Relaxed structures from a DFT study of SiHCl3 adsorbed on Ru/Si-terminated CsCl-type RuSi(110) precovered with 14.4 Si per nm²

They can include metastable forms and reference structures, such as a clean host or a free molecule. Learned potentials proposed many of the starting structures, and made any amorphous part.

A slab (Cl3HRu32Si47), relaxed in rev-vdW-DF2 with the first 32 atoms held:
83
Lattice="10.1525 0 0 -3.3842 9.5719 0 0 0 27.5" pbc="T T F"
Ru 0.846 1.196 6
Si 3.384 1.196 6
Ru 5.922 1.196 6
Si 8.46 1.196 6
Si 0 3.59 6
Ru 2.538 3.59 6
Si 5.076 3.59 6
Ru 7.614 3.59 6
Ru -0.846 5.982 6
Si 1.692 5.982 6
Ru 4.23 5.982 6
Si 6.768 5.982 6
Si -1.692 8.375 6
Ru 0.846 8.375 6
Si 3.384 8.375 6
Ru 5.922 8.375 6
Si 0 0 8.072
Ru 2.538 0 8.072
Si 5.076 0 8.072
Ru 7.614 0 8.072
Ru -0.846 2.393 8.072
Si 1.692 2.393 8.072
Ru 4.23 2.393 8.072
Si 6.768 2.393 8.072
Si -1.692 4.786 8.072
Ru 0.846 4.786 8.072
Si 3.384 4.786 8.072
Ru 5.922 4.786 8.072
Ru -2.538 7.179 8.072
Si 0 7.179 8.072
Ru 2.538 7.179 8.072
Si 5.076 7.179 8.072
Si 3.411 1.229 10.131
Ru 2.533 3.593 10.14
Si 5.087 3.614 10.132
Ru 7.606 3.585 10.126
Si 6.796 6.014 10.137
Si -1.684 8.4 10.133
Ru 0.838 8.37 10.123
Ru 5.922 8.376 10.142
Ru 0.844 1.193 10.151
Ru 5.915 1.188 10.152
Si 8.437 1.15 10.171
Si -0.023 3.546 10.167
Si 1.669 5.936 10.168
Ru -0.856 5.975 10.155
Ru 4.232 5.977 10.152
Si 3.362 8.331 10.164
Si 6.727 2.433 12.133
Si -0.038 7.219 12.125
Si 0.03 0.019 12.236
Ru 2.614 0.118 12.201
Ru 9.144 2.258 12.22
Si 1.71 2.366 12.168
Ru 4.291 2.519 12.22
Ru 0.758 4.61 12.234
Si -1.672 4.742 12.176
Si 3.415 4.803 12.234
Ru 6 4.9 12.209
Ru 2.378 7.043 12.214
Si 5.098 7.149 12.169
Ru -2.472 7.309 12.238
Ru 4.145 9.393 12.228
Si 1.716 9.53 12.171
Si 3.984 0.912 14.274
Si 7.371 5.704 14.296
Si 7.692 1.983 14.388
Si 1.103 3.154 14.439
Si 6.012 3.737 14.419
Si 0.927 6.768 14.376
Si 4.481 7.942 14.436
Si -0.766 8.51 14.395
Si 6.292 0.104 14.459
Si -0.219 1.199 14.467
Si 3.626 3.363 14.516
Si -0.473 4.89 14.466
Si 3.166 5.983 14.466
Si 7.003 8.15 14.535
Cl 2.103 1.174 17.792
Cl 5.336 2.046 17.921
Cl 1.096 8.39 17.871
Si 3.943 0.677 18.535
H 3.888 0.671 20.01

A slab (Cl3HRu32Si47), relaxed in rev-vdW-DF2 with the first 32 atoms held:
83
Lattice="10.1525 0 0 -3.3842 9.5719 0 0 0 27.5" pbc="T T F"
Ru 0.846 1.196 6
Si 3.384 1.196 6
Ru 5.922 1.196 6
Si 8.46 1.196 6
Si 0 3.59 6
Ru 2.538 3.59 6
Si 5.076 3.59 6
Ru 7.614 3.59 6
Ru -0.846 5.982 6
Si 1.692 5.982 6
Ru 4.23 5.982 6
Si 6.768 5.982 6
Si -1.692 8.375 6
Ru 0.846 8.375 6
Si 3.384 8.375 6
Ru 5.922 8.375 6
Si 0 0 8.072
Ru 2.538 0 8.072
Si 5.076 0 8.072
Ru 7.614 0 8.072
Ru -0.846 2.393 8.072
Si 1.692 2.393 8.072
Ru 4.23 2.393 8.072
Si 6.768 2.393 8.072
Si -1.692 4.786 8.072
Ru 0.846 4.786 8.072
Si 3.384 4.786 8.072
Ru 5.922 4.786 8.072
Ru -2.538 7.179 8.072
Si 0 7.179 8.072
Ru 2.538 7.179 8.072
Si 5.076 7.179 8.072
Si 3.411 1.228 10.129
Ru 2.534 3.592 10.144
Si 5.084 3.612 10.133
Ru 7.605 3.585 10.125
Si 6.795 6.011 10.133
Si -1.684 8.398 10.131
Ru 0.839 8.369 10.123
Ru 5.92 8.377 10.144
Ru 0.845 1.193 10.15
Ru 5.913 1.188 10.153
Si 8.438 1.151 10.169
Si -0.023 3.546 10.168
Si 1.671 5.937 10.168
Ru -0.855 5.973 10.152
Ru 4.232 5.977 10.153
Si 3.362 8.332 10.167
Si 6.729 2.431 12.126
Si -0.035 7.211 12.119
Si 0.033 0.016 12.235
Ru 2.613 0.116 12.197
Ru 9.144 2.26 12.216
Si 1.714 2.365 12.167
Ru 4.293 2.514 12.231
Ru 0.757 4.614 12.235
Si -1.673 4.742 12.176
Si 3.416 4.801 12.239
Ru 5.999 4.9 12.21
Ru 2.377 7.045 12.216
Si 5.101 7.151 12.167
Ru -2.469 7.302 12.231
Ru 4.143 9.399 12.234
Si 1.713 9.527 12.172
Si 3.964 0.883 14.278
Si 7.352 5.675 14.296
Si 7.682 1.948 14.376
Si 1.079 3.133 14.429
Si 5.991 3.692 14.397
Si 0.925 6.747 14.377
Si 4.472 7.92 14.43
Si -0.787 8.466 14.365
Si 6.276 0.076 14.469
Si -0.231 1.171 14.464
Si 3.607 3.326 14.531
Si -0.484 4.877 14.471
Si 3.163 5.959 14.469
Si 6.985 8.111 14.528
H 1.921 0.983 16.847
Si 1.771 0.137 18.049
Cl -0.206 8.218 18.022
Cl 6.669 8.87 18.069
Cl 2.02 1.273 19.729

A slab (Cl3HRu32Si47), relaxed in rev-vdW-DF2 with the first 32 atoms held:
83
Lattice="10.1525 0 0 -3.3842 9.5719 0 0 0 27.5" pbc="T T F"
Ru 0.846 1.196 6
Si 3.384 1.196 6
Ru 5.922 1.196 6
Si 8.46 1.196 6
Si 0 3.59 6
Ru 2.538 3.59 6
Si 5.076 3.59 6
Ru 7.614 3.59 6
Ru -0.846 5.982 6
Si 1.692 5.982 6
Ru 4.23 5.982 6
Si 6.768 5.982 6
Si -1.692 8.375 6
Ru 0.846 8.375 6
Si 3.384 8.375 6
Ru 5.922 8.375 6
Si 0 0 8.072
Ru 2.538 0 8.072
Si 5.076 0 8.072
Ru 7.614 0 8.072
Ru -0.846 2.393 8.072
Si 1.692 2.393 8.072
Ru 4.23 2.393 8.072
Si 6.768 2.393 8.072
Si -1.692 4.786 8.072
Ru 0.846 4.786 8.072
Si 3.384 4.786 8.072
Ru 5.922 4.786 8.072
Ru -2.538 7.179 8.072
Si 0 7.179 8.072
Ru 2.538 7.179 8.072
Si 5.076 7.179 8.072
Ru 0.848 1.19 10.149
Si 3.411 1.228 10.134
Ru 2.537 3.591 10.14
Si 5.085 3.614 10.134
Ru 7.604 3.587 10.123
Si 6.796 6.013 10.135
Si -1.682 8.398 10.133
Ru 0.839 8.37 10.125
Ru 5.92 8.377 10.141
Si 8.436 1.149 10.165
Ru 5.912 1.189 10.153
Si -0.023 3.545 10.164
Si 1.669 5.936 10.171
Ru -0.855 5.974 10.153
Ru 4.23 5.978 10.154
Si 3.361 8.331 10.166
Si 6.728 2.434 12.129
Si -0.039 7.218 12.132
Si 0.032 0.016 12.228
Ru 2.616 0.114 12.206
Ru 9.144 2.258 12.205
Si 1.712 2.363 12.168
Ru 4.293 2.519 12.232
Ru 0.759 4.607 12.227
Si -1.671 4.742 12.174
Si 3.413 4.803 12.235
Ru 6 4.901 12.21
Ru 2.376 7.044 12.22
Si 5.099 7.151 12.169
Ru -2.473 7.304 12.231
Ru 4.143 9.396 12.229
Si 1.714 9.529 12.175
Si 3.988 0.915 14.29
Si 7.375 5.7 14.293
Si -0.216 1.197 14.444
Si 7.698 1.977 14.376
Si 1.102 3.154 14.434
Si 6.014 3.728 14.413
Si 0.93 6.772 14.389
Si 4.489 7.941 14.433
Si -0.759 8.519 14.414
Si 6.297 0.101 14.466
Si 3.624 3.363 14.528
Si -0.468 4.891 14.459
Si 3.169 5.984 14.468
Si 7.008 8.152 14.525
Cl 1.566 1.498 17.836
Cl 8.781 3.108 17.921
Cl 5.478 9.338 17.968
Si -0.339 1.47 18.584
H -0.283 1.494 20.058

A slab (Cl3HRu32Si47), relaxed in rev-vdW-DF2 with the first 32 atoms held:
83
Lattice="10.1525 0 0 -3.3842 9.5719 0 0 0 27.5" pbc="T T F"
Ru 0.846 1.196 6
Si 3.384 1.196 6
Ru 5.922 1.196 6
Si 8.46 1.196 6
Si 0 3.59 6
Ru 2.538 3.59 6
Si 5.076 3.59 6
Ru 7.614 3.59 6
Ru -0.846 5.982 6
Si 1.692 5.982 6
Ru 4.23 5.982 6
Si 6.768 5.982 6
Si -1.692 8.375 6
Ru 0.846 8.375 6
Si 3.384 8.375 6
Ru 5.922 8.375 6
Si 0 0 8.072
Ru 2.538 0 8.072
Si 5.076 0 8.072
Ru 7.614 0 8.072
Ru -0.846 2.393 8.072
Si 1.692 2.393 8.072
Ru 4.23 2.393 8.072
Si 6.768 2.393 8.072
Si -1.692 4.786 8.072
Ru 0.846 4.786 8.072
Si 3.384 4.786 8.072
Ru 5.922 4.786 8.072
Ru -2.538 7.179 8.072
Si 0 7.179 8.072
Ru 2.538 7.179 8.072
Si 5.076 7.179 8.072
Si 3.411 1.227 10.136
Ru 2.538 3.59 10.142
Si 5.085 3.613 10.133
Ru 7.607 3.584 10.123
Si 6.795 6.015 10.131
Si -1.682 8.4 10.131
Ru 0.838 8.37 10.126
Ru 5.917 8.379 10.14
Ru 0.848 1.191 10.151
Ru 5.912 1.188 10.155
Si 8.438 1.15 10.167
Si -0.022 3.545 10.164
Si 1.669 5.936 10.171
Ru -0.854 5.973 10.152
Ru 4.228 5.979 10.151
Si 3.361 8.331 10.167
Si 6.731 2.432 12.124
Si -0.041 7.218 12.133
Si 0.031 0.016 12.234
Ru 2.616 0.114 12.208
Ru 9.146 2.257 12.213
Si 1.714 2.363 12.169
Ru 4.297 2.522 12.236
Ru 0.76 4.607 12.228
Si -1.669 4.742 12.171
Si 3.415 4.804 12.235
Ru 5.998 4.904 12.199
Ru 2.375 7.044 12.219
Si 5.095 7.152 12.169
Ru -2.477 7.304 12.219
Ru 4.142 9.396 12.234
Si 1.713 9.527 12.176
Si 3.988 0.915 14.293
Si 7.369 5.695 14.273
Si 7.698 1.98 14.376
Si 1.098 3.154 14.436
Si 6.004 3.72 14.392
Si 0.925 6.766 14.388
Si 4.488 7.939 14.441
Si -0.756 8.518 14.416
Si 6.297 0.103 14.467
Si -0.216 1.195 14.464
Si 3.62 3.362 14.534
Si -0.475 4.888 14.46
Si 3.166 5.984 14.466
Si 7.011 8.146 14.516
Cl 5.463 5.89 17.791
Cl 7.857 3.548 17.86
Cl -1.465 6.783 17.939
Si 7.304 5.399 18.537
H 7.242 5.379 20.011
